Calculated properties

Formula; Space group; Method; Remark; Density of electronic states g(E) within roughly 0.2 eV on either side of the Fermi level [states/eV per atom]
GeNi3PdSi3; Pm; DFT-LDA; doubtful: the k-mesh, or the interpolation on it, may be too coarse; 0.259